DFT results

## SnPd₆La₂B (R-3m, #166)
DFT (r2SCAN) results
quadrupole coupling size (B): 0.079 MHz
highest NQR line (B): 0.040 MHz

## CrGdOSe₂ (C2/m, #12)
DFT (r2SCAN) results
quadrupole coupling size (O): 2.06 MHz
highest NQR line (O): 0.619 MHz